First-principles data

yttrium-doped wurtzite Al0.75Sc0.25N (8.33% of cation sites), (0001) layer under equibiaxial strain of 0%, one Al32Sc12Y4N48 special quasi-random cell, domain-wall-free polarity inversion through the h-BN-like layered structure | DFT (r2SCAN) | spontaneous polarization (half the charge switched along c): 109.3 μC/cm²
wurtzite GaN with 4.17% Zn on the cation sublattice and 4.17% O on the anion sublattice, zero stress, single Ga46Zn2N46O2 SQS, homogeneous polarization switching via the nonpolar h-BN-like phase | DFT (r2SCAN) | spontaneous polarization (half the charge switched along c): 131.3 μC/cm²
yttrium-doped wurtzite AlN (4.17% of cation sites), zero stress, single Al46Y2N48 SQS, homogeneous polarization switching via the nonpolar h-BN-like phase | r2SCAN+rVV10 | spontaneous polarization (half the charge switched along c): 131.5 μC/cm² | mean travel of the anions relative to the cations: 1.175 Å | effective charge of an anion over its travel: -2.97 e
scandium-doped wurtzite AlN (8.33% of cation sites), (0001) layer under equibiaxial strain of -2%, one Al44Sc4N48 special quasi-random cell, domain-wall-free polarity inversion through the h-BN-like layered structure | DFT (r2SCAN) | spontaneous polarization (half the charge switched along c): 139.3 μC/cm²
wurtzite AlN with B on 4.17% of the cation sites, (0001) film at +2% biaxial strain, one quasi-random Al46B2N48 cell, uniform polarization reversal through the layered hexagonal structure | DFT (LDA) | spontaneous polarization (half the charge switched along c): 128.1 μC/cm²
scandium-doped wurtzite GaN (50% of cation sites), (0001) layer under equibiaxial strain of -2%, one Ga24Sc24N48 special quasi-random cell, domain-wall-free polarity inversion through the h-BN-like layered structure | DFT (r2SCAN) | spontaneous polarization (half the charge switched along c): 115.6 μC/cm²
boron-doped wurtzite GaN (4.17% of cation sites), (0001) layer under equibiaxial strain of 0%, one Ga46B2N48 special quasi-random cell, domain-wall-free polarity inversion through the h-BN-like layered structure | DFT (r2SCAN) | spontaneous polarization (half the charge switched along c): 135.9 μC/cm²
scandium-doped wurtzite AlN (16.7% of cation sites), zero stress, single Al40Sc8N48 SQS, homogeneous polarization switching via the nonpolar h-BN-like phase | DFT (LDA) | spontaneous polarization (half the charge switched along c): 123.8 μC/cm²
gadolinium-doped wurtzite AlN (8.33% of cation sites), (0001) layer under equibiaxial strain of 0%, one Al44Gd4N48 special quasi-random cell, domain-wall-free polarity inversion through the h-BN-like layered structure | DFT (r2SCAN) | spontaneous polarization (half the charge switched along c): 127.1 μC/cm²
yttrium-doped wurtzite GaN (8.33% of cation sites), (0001) layer under equibiaxial strain of -2%, one Ga44Y4N48 special quasi-random cell, domain-wall-free polarity inversion through the h-BN-like layered structure | r2SCAN+rVV10 | spontaneous polarization (half the charge switched along c): 136.2 μC/cm² | mean travel of the anions relative to the cations: 1.340 Å | effective charge of an anion over its travel: -2.91 e
wurtzite Al0.75Sc0.25N with Gd on 12.5% of the cation sites, stress-free, one quasi-random Al30Sc12Gd6N48 cell, uniform polarization reversal through the layered hexagonal structure | r2SCAN+rVV10 | spontaneous polarization (half the charge switched along c): 104.9 μC/cm² | mean travel of the anions relative to the cations: 1.049 Å | effective charge of an anion over its travel: -3.02 e
O-substituted wurtzite Ga0.75Sc0.25N (anion-site fraction 6.25%) with compensating cation vacancies (cation-site fraction 2.08%), zero stress, single Ga35Sc12N45O3 SQS, homogeneous polarization switching via the nonpolar h-BN-like phase | DFT (r2SCAN) | spontaneous polarization (half the charge switched along c): 116.9 μC/cm²
boron-doped wurtzite GaN (8.33% of cation sites), (0001) layer under equibiaxial strain of +1%, one Ga44B4N48 special quasi-random cell, domain-wall-free polarity inversion through the h-BN-like layered structure | r2SCAN+rVV10 | spontaneous polarization (half the charge switched along c): 134.6 μC/cm² | mean travel of the anions relative to the cations: 1.225 Å | effective charge of an anion over its travel: -3.00 e
wurtzite Al0.83Sc0.17N with charge-compensating vacancies on 2.08% of cation sites and 2.08% of N sites, zero stress, single Al39Sc8N47 SQS, homogeneous polarization switching via the nonpolar h-BN-like phase | DFT (LDA) | spontaneous polarization (half the charge switched along c): 115.3 μC/cm²
magnesium-doped wurtzite ZnO (33.3% of cation sites), (0001) layer under equibiaxial strain of +1%, one Zn32Mg16O48 special quasi-random cell, domain-wall-free polarity inversion through the h-BN-like layered structure | DFT (r2SCAN) | spontaneous polarization (half the charge switched along c): 77.7 μC/cm²
boron-doped wurtzite Al0.67Sc0.33N (16.7% of cation sites), (0001) layer under equibiaxial strain of +1%, one Al24Sc16B8N48 special quasi-random cell, domain-wall-free polarity inversion through the h-BN-like layered structure | DFT (PBEsol) | spontaneous polarization (half the charge switched along c): 91.3 μC/cm²